* wurtzite AlN [P63mc], B on Al's site next to B on Al's site, charge +1, spin 1/2, about C1 symmetry, nucleus: Al with 4 N at 1.87 to 1.94 Å, 1.94 Å from the atom with the most spin: PBEsol on HSE06 geometries (remark: the isotropic part lacks core polarization) isotropic hyperfine parameter a for ²⁷Al -23.3 MHz, ²⁷Al anisotropic hyperfine constant b (A∥ = a + 2b) 0.69 MHz
* α-Al2O3 [R-3c], Ru on Al's site, charge -2, spin 1/2, about C1 symmetry, nucleus: Al with 6 O at 1.75 to 2.02 Å, 3.53 Å from the atom with the most spin: DFT-HSE06 (remark: this charge is never the stable one; the isotropic part lacks core polarization) isotropic hyperfine parameter a for ²⁷Al 4.56 MHz, ²⁷Al anisotropic hyperfine constant b (A∥ = a + 2b) 0.66 MHz
* monoclinic hafnia [P2_1/c], Al_Hf-Nb_Hf pair, charge -1, spin 1/2, about C1 symmetry, nucleus: Al with 6 O at 1.85 to 2.11 Å, part of the defect, 3.77 Å from the atom with the most spin: DFT-HSE06 (remark: the isotropic part lacks core polarization) isotropic hyperfine parameter a for ²⁷Al 2.92 MHz, ²⁷Al anisotropic hyperfine constant b (A∥ = a + 2b) 0.49 MHz
* ordered Hf0.5Zr0.5O2 [Pc], Al_Hf-Al_Hf pair, polar orthorhombic phase, Hf and Zr in alternate (001) planes, charge -1, spin 1/2, about C1 symmetry, nucleus: Al with 5 O at 1.86 to 2.21 Å, part of the defect, 2.75 Å from the atom with the most spin: DD-PBE0 on HSE06 geometries (remark: this charge is never the stable one; the isotropic part lacks core polarization) isotropic hyperfine parameter a for ²⁷Al -4.24 MHz, ²⁷Al anisotropic hyperfine constant b (A∥ = a + 2b) 0.57 MHz
* baddeleyite (zirconium dioxide), Al_Zr-V_O pair, charge +2, spin 1/2, on the O site with 3 Zr at a mean 2.09 Å, about C1 symmetry, nucleus: Al with 5 O at 1.85 to 1.91 Å, part of the defect, 1.86 Å from the atom with the most spin: DD-PBE0 on HSE06 geometries (remark: the isotropic part lacks core polarization) isotropic hyperfine parameter a for ²⁷Al -28.3 MHz, ²⁷Al anisotropic hyperfine constant b (A∥ = a + 2b) 1.27 MHz
* gallium nitride (GaN), Al_Ga-Zn_Ga pair, charge 0, spin 1/2, about C1 symmetry, nucleus: Al with 4 N at 1.86 to 1.91 Å, part of the defect, 3.83 Å from the atom with the most spin: DD-PBE0 on HSE06 geometries (remark: the isotropic part lacks core polarization) isotropic hyperfine parameter a for ²⁷Al -2.51 MHz, ²⁷Al anisotropic hyperfine constant b (A∥ = a + 2b) 0.22 MHz
* diamond cubic Si [Fd-3m], Al on Si's site next to Se on Si's site, charge 0, spin 1/2, about C3v symmetry, nucleus: Al with 3 Si at 2.41 Å and 1 Se at 2.55 Å, part of the defect, 4.04 Å from the atom with the most spin: DFT-HSE06 (remark: probably depends on the cell's size; the isotropic part lacks core polarization) isotropic hyperfine parameter a for ²⁷Al 1.80 MHz, ²⁷Al anisotropic hyperfine constant b (A∥ = a + 2b) 1.99 MHz
* h-boron nitride, Al_B-C_B pair, at the measured lattice, charge 0, spin 1/2, about C1 symmetry, nucleus: Al with 4 N at 1.75 to 2.09 Å, part of the defect, 2.72 Å from the atom with the most spin: PBEsol on HSE06 geometries (remark: the isotropic part lacks core polarization) isotropic hyperfine parameter a for ²⁷Al 24.5 MHz, ²⁷Al anisotropic hyperfine constant b (A∥ = a + 2b) 2.70 MHz
* C [Fd-3m], Al on C's site next to interstitial C, charge -2, spin 1/2, about Cs symmetry, nucleus: Al with 5 C at 1.80 to 2.04 Å, part of the defect, 2.4 Å from the atom with the most spin: PBEsol on HSE06 geometries (remark: the isotropic part lacks core polarization) isotropic hyperfine parameter a for ²⁷Al 1.90 MHz, ²⁷Al anisotropic hyperfine constant b (A∥ = a + 2b) 0.81 MHz